Simulation summary

With HSE06, we obtain for a Zn vacancy with extra H near the interface of a-HfO2 deposited on a-InGaZn4O7 (a-InGaZn4O7 side of interface 1, d = 2.2 Å) (remark: one site in one model; the passivant doesn't stay bonded at the defect; its depth differs with its charge) a net spin moment of the cell at charge -1 of 0.00 μ_B, a shortest interatomic distance from the H atom to a bonded neighbour, O, charge state -1 of 1.012 Å and an IAO charge of the H atom, charge state -1 of 0.35 e.
Calculations on a Si dangling bond (backed by three Si, a centre of the Pb family) with B in place of the Si near the interface of SiO2 on Si(001) (model 3) (0.9 Å into the Si from interface 1) with HSE06 (remark: one site in one model) yield a net spin moment of the cell at charge 0 of 0.00 μ_B, a shortest interatomic distance from the B atom to a bonded neighbour, Si, charge state 0 of 1.984 Å and an IAO charge of the B atom, charge state 0 of -0.51 e.
Calculations on interstitial O near the interface of amorphous SiO2 on amorphous InGaZnO4 (2.9 Å into the amorphous InGaZnO4 from interface 2, bonded to 2 O + 1 Zn at charge +2, bonded to 1 In + 1 Si + 2 Zn at charge -2) with HSE06 (remark: one site in one model) yield a net spin moment of the cell at charge 0 of 0.00 μ_B, a shortest bond length of the O atom, to O, charge state 0 of 1.449 Å and an IAO charge of the O atom, charge state 0 of -0.47 e.
With HSE06, we obtain for V_O with added N near the a-Al2O3/a-InGaZn4O7 interface (a-Al2O3 side of interface 2, d = 0.4 Å) (remark: one site in one model) a net spin moment of the cell at charge 0 of 1 μ_B, a shortest interatomic distance from the N atom to a bonded neighbour, Al, charge state 0 of 1.871 Å, an IAO charge of the N atom, charge state 0 of -0.72 e and a maximum Hirshfeld spin moment on a single atom (N), charge state 0 of 0.78 μ_B.
Calculations on substitutional defect Cr_Se in an unsupported 2H-MoSe2 sheet one monolayer thick with HSE06 (remark: such sites, shapes and spins missed their lab check) yield a net magnetic moment from spin at q = +1 of 5 μ_B, a distance from Cr to the nearest Mo atom, charge state q = +1 of 2.88 Å, a Bader net charge on chromium in charge state +1 of 0.66 e, a distance from Cr to the nearest Mo atom, charge state q = 0 of 2.76 Å, a Bader net charge on chromium in charge state 0 of 0.64 e and a distance from Cr to the nearest Mo atom, charge state q = -1 of 2.74 Å.
Calculations on H_i point defect near the interface of a-Al2O3 on a-InGa3Zn2O8 (within amorphous InGa3Zn2O8, 6.4 Å off interface 1, attached to 1 O in charge state q = +1, to 2 Zn in charge state q = -1) with HSE06 (remark: one site in one model) yield a net spin moment of the cell at charge +1 of 0.00 μ_B, a shortest interatomic distance from the H atom to a bonded neighbour, O, charge state +1 of 0.964 Å and an IAO charge of the H atom, charge state +1 of 0.38 e.
Calculations on an O vacancy with 2 N in place of 2 O beside it near the interface of amorphous Al2O3 on amorphous InGaZnO4 (a-InGaZnO4 side of interface 2, d = 0.7 Å) with HSE06 (remark: one site in one model; the defect moves or rebonds away from this site) yield a net spin moment of the cell at charge +1 of 1 μ_B and a maximum Hirshfeld spin moment on a single atom (N), charge state +1 of 0.72 μ_B.
Calculations on an O vacancy near the interface of monoclinic HfO2(001) on amorphous SiO2 (1.7 Å into the monoclinic HfO2 from interface 2, at a site bonded to 3 Hf) with HSE06 (remark: one site in one model) yield a net spin moment of the cell at charge 0 of 0.00 μ_B and a d(Hf–Hf), shortest across the vacancy in the 0 charge state of 3.42 Å.